First-principles data

Task: estimate the r2SCAN result for the (230) surface of orthorhombic Mg3CdS4 (space group Pmn2_1, orthorhombic).
Answer: E_surf 0.59 J/m^2

Task: estimate the r2SCAN result for cubic ReNi (space group Pm-3m, cubic).
Answer: volume per atom 12.5 Å³ per atom

Task: estimate the r²SCAN+rVV10 result for a neutral Cd vacancy in Mg4CdTe5 (space group P3m1) (Cd-rich).
Answer: E_form 3.15 eV

Task: estimate the r2SCAN result for wurtzite-stannite copper zinc silicon selenide.
Answer: volume per atom 21.1 Å³ per atom

Q: What does r2SCAN give for the (10-11) surface of trigonal MgAs2O6 (space group P-31m, trigonal) (on: cation)?
A: The ΔE_ads(CO) at a metal/metalloid cation site is -0.51 eV, the ΔE_ads(H2O) at a metal/metalloid cation site is -1.28 eV and the E_ads(CO) − E_ads(H2O) on a metal or metalloid ion is 0.77 eV.

Task: estimate the r2SCAN result for the (10-11) surface of rhombohedral Tl3SbS3 (space group R3m, rhombohedral).
Answer: E_surf 0.14 J/m^2

Task: estimate the r2SCAN result for the (110) surface of orthorhombic SrPd2In5 (space group Immm, orthorhombic).
Answer: workfunction 3.30 eV

Task: estimate the r2SCAN result for orthorhombic KCuO (space group Cmcm, orthorhombic).
Answer: formation energy per atom -1.08 eV atom⁻¹

Task: estimate the r2SCAN result for hexagonal LaPt4Zn6 (space group P-6m2, hexagonal).
Answer: total magnetic moment per atom 0.00 μB per atom

Task: estimate the r2SCAN result for orthorhombic Nb2Ru5Si3 (space group Cmc2_1, orthorhombic).
Answer: computed energy band gap 0.00 eV

Task: estimate the the study of adsorption in HSE06+D4 (starting from r²SCAN+rVV10's structures) result for the (112) surface of tetragonal NbP (niobium phosphide) (space group I4_1md, tetragonal) (slab: large).
Answer: CO adsorption energy (HSE06+D4) -2.07 eV

Task: estimate the r2SCAN result for tetragonal Hf8Ti2FeSb5 (space group I422, tetragonal).
Answer: volume per atom 20.2 Å³ per atom